First-principles data

LaAg2Zn2 (space group I4/mmm) | GGA-PBEsol | calculated VBM–CBM gap 0.0 eV
PdAuCu4Al6 (space group I4/mmm) | GGA-PBEsol | mean atomic volume 14 Å^3/atom
Mg4Sn3 (space group Immm), (110) slab, 7.9 Å thin film | vdW-DF2 | work function φ 4.0 eV
IrCo10Ni3 (space group P3m1) | GGA-PBEsol | lattice parameter along the a axis 2.503 angstrom | c 27.89 angstrom
Li3CuCl4 (space group R3m), (11-20) slab, 9.5 Å thin film | r2SCAN+D3(BJ) | ionization potential 5.2 eV
AgCu3Ni2Sn2 (space group C2/m) | GGA-PBEsol | mean atomic volume 14 Å^3/atom
Ti2PdGe2 (space group P4/mbm) | BEEF-vdW | density of electronic states g(E) within roughly 0.4 eV on either side of the Fermi level 0.745 states/eV per atom
FePt6Pd (space group P4/mmm), neutral Pd-on-Fe antisite, 32-atom cell, from the pure elements | r²SCAN | E_f 1.2 eV
TaPt2Ni (space group F222) | MACE-MPA-0 (machine-learned potential) | mean atomic volume 15 Å^3/atom
Si8GeCSn6 (space group Cm) | optB88-vdW (remark: doubtful: it includes the strain energy of another functional's geometry) | E_f 0.3 eV atom⁻¹
Sc5Ru4In (space group P4/mmm) | GGA-PBEsol | incompressibility 123 GPa
La8Sn5Te (space group I-4) | GGA-PBEsol | density of electronic states g(E) within roughly 0.4 eV on either side of the Fermi level 0.793 states/eV per atom